First-principles data

r2SCAN predicts that Pb on the Nb site (Pb_Nb) in trigonal LiNbO3 (remark: this charge state isn't settled) has a shortest Pb–O bond length, q = +3 of 2.06 angstrom and an off-center displacement of Pb (charge state +3) of 0.13 angstrom.